MoCu [P4/nmm, #129] | LAK (remark: doubtful: it includes the strain energy of another functional's geometry) | ΔEf 0.3 eV per atom